Simulation summary

tetragonal Ba$_{2}$Cu$_{3}$O$_{6}$Y was studied in r2SCAN, where its unit-cell parameter a equals 3.848 Å, its lattice parameter c equals 11.92 Å, its theoretical density equals 6.116 g/cm3 and its mean NN distance equals 2.078 Å. Measurements on it find a = 3.858, c = 11.83 Å (tetragonal, fresh sample, oxygen content estimated from cell, X-ray diffraction) and a density of 6.19 g/cm³ (tetragonal oxygen-defect perovskite, single crystal, X-ray density from cell, single-crystal X-ray diffraction).
Within MS-B86bl, A15 AuV$_{3}$ [Pm$\bar{3}$n, no. 223] is found to have a calculated band-gap energy of 0.0 eV. In experiments on it, the band gap is 0 eV (A15, a metal, no gap).
hexagonal Ge$_{3}$Pt$_{7}$Si [P$\bar{6}$m2, no. 187] was studied in HSE06, where its electronic DOS in a window of about ±0.4 eV centered on the Fermi energy equals 0.240 states/eV per atom.
trigonal Cd$_{2}$HgS$_{3}$ [P3m1, no. 156] was studied in HSE06, where its calculated band-gap energy equals 1.1 eV.
cubic CoMoNbRu [F$\bar{4}$3m, no. 216] (+2.4% [111] uniaxial strain) was studied in SevenNet-0 (machine-learned potential), where its elastic strain energy equals 4.087 meV atom⁻¹ and its σ (uniaxial, tension positive) equals 3.682 GPa.
Within PBEsol, tetragonal FeMnNi$_{6}$ [P4/mmm, no. 123] is found to have a theoretical density of 8.955 g/cm3, a mean NN distance of 2.461 Å, a unit-cell parameter a of 3.500 Å, a lattice parameter c of 7.007 Å and a mean Mn-site bond distance (CN = 12) of 2.489 Å.
Within r2SCAN, rhombohedral Ca$_{6}$Eu [R$\bar{3}$, no. 148] is found to have an E$_{f}$ of 0.0 eV per atom.
orthorhombic NiScTi [Pnma, no. 62] was studied in HSE12s, where its electronic DOS in a window of about ±0.4 eV centered on the Fermi energy equals 0.483 states/eV per atom.
Within r2SCAN+D3(BJ), triclinic C$_{8}$H$_{26}$Al$_{2}$N$_{4}$ [P$\bar{1}$, no. 2] (+2% (001) biaxial strain) is found to have a conduction-band effective mass of 1.20 m_0.
monoclinic CdI$_{4}$Ti$_{2}$ [C2/m, no. 12] was studied in r2SCAN, where its E$_{f}$ equals -0.7 eV per atom.
trigonal Ga$_{2}$GeIr$_{2}$ [P$\bar{3}$m1, no. 164] was studied in r2SCAN, where its E$_{f}$ equals -0.3 eV per atom.
AgCu3Au3In [P-6m2] (at 3 GPa) was studied in PBEsol, where its volume equals 15 Å3/atom.
Within HSE06, CsPbBr3 [P4/mbm] (-2% uniaxial strain along [100]) is found to have a calculated band-gap energy of 2.5 eV.
Within PBEsol, cubic AsRh$_{4}$Sb$_{3}$Ti$_{4}$ [P$\bar{4}$3m, no. 215] is found to have a volume of 18 Å3/atom.
Within PET-OMAD-S (machine-learned potential), monoclinic Pb$_{3}$S$_{8}$Sn$_{3}$Zn$_{2}$ [Cm, no. 8] is found to have a volume of 23 Å3/atom.
double perovskite Ca$_{2}$LaNbO$_{6}$ (-1% [001] uniaxial strain) was studied in r2SCAN, where its reciprocal of the direction-averaged inverse hole effective mass equals 3.029 m_0, its elastic strain energy equals 0.635 meV atom⁻¹ and its σ (uniaxial, tension positive) equals -1.308 GPa.
Within PBEsol, tetragonal Co$_{3}$O$_{4}$Sr [P4/mmm, no. 123] (remark: doubtful) is found to have a spin polarisation in the vicinity of the Fermi level of -83.06 %.
scheelite-type F$_{4}$LiLu was studied in HSE06 (remark: doubtful: it includes the strain energy of another functional's geometry), where its E$_{f}$ equals -3.9 eV per atom.
monoclinic CdO$_{6}$Sr$_{4}$Zn [C2/m, no. 12] (pressurized to 4 GPa) was studied in r2SCAN, where its calculated lowest direct bandgap equals 1.301 eV.
Within r2SCAN, orthorhombic FeMn [Cmmm, no. 65] (remark: doubtful: it relaxed to a cell whose proportions differ from the given one's by over 8%) is found to have a bulk modulus B$_{0}$ of 104 GPa.
Within PBEsol, triclinic AsF$_{3}$O$_{4}$Pb$_{3}$ [P1, no. 1] is found to have a calculated lowest direct bandgap of 3.697 eV.
Within PBEsol, SrZnGeSe4 [Ama2] is found to have a reciprocal of the direction-averaged inverse hole effective mass of 0.395 m_0.
half-Heusler GePtTi [F$\bar{4}$3m, no. 216] was studied in HSE06, where its volume equals 17 Å3/atom.
Within r2SCAN-L, MnAl2Ge [P63/mmc] is found to have an electronic DOS in a window of about ±0.2 eV centered on the Fermi energy of 0.472 states/eV per atom.
Within PBEsol, BaPd2Zn [Pmmn] is found to have a volume of 23 Å3/atom.
MgCuGaTe3 [Cm] was studied in HSE06, where its bulk modulus B$_{0}$ equals 45 GPa.
4H-SZn (under +5.4% shear between [0001] and [1$\bar{1}$00]) was studied in Stillinger-Weber (force field), where its elastic strain energy equals 4.044 meV atom⁻¹ and its shearing stress (τ) equals 1.303 GPa.
Within r2SCAN+D3(BJ), monoclinic C$_{8}$H$_{4}$F$_{2}$O$_{2}$ [C2/c, no. 15] is found to have a F-site bond distance averaged over the first neighbor shell of 1.337 Å.
Within r2SCAN, tetragonal Cu$_{4}$Zn$_{5}$ [I4/mmm, no. 139] (+2% biaxial strain in (001), no Poisson relaxation) is found to have an electronic DOS in a window of about ±0.2 eV centered on the Fermi energy of 0.216 states/eV per atom and a mean biaxial stress (tension positive) of 4.697 GPa.
trigonal BaH$_{6}$MgSr [P3m1, no. 156] was studied in LDA, where its volume equals 12 Å3/atom.
Within HSE06, orthorhombic HgLi$_{2}$S$_{2}$SnTe$_{2}$ [Fmm2, no. 42] (remark: doubtful: it includes the strain energy of another functional's geometry) is found to have an E$_{f}$ of -0.7 eV per atom.
Cu2Al [I4/mmm] (on the lattice of Ni2Al) was studied in HSE06, where its elastic modulus C$_{13}$ equals 204.4 GPa, its elastic modulus C$_{33}$ equals 199.2 GPa, its elastic modulus C$_{44}$ equals 159.0 GPa, its transverse elastic wave velocity in the polycrystal equals 2.938 km/s and its Debye temperature (elastic) equals 439.1 K.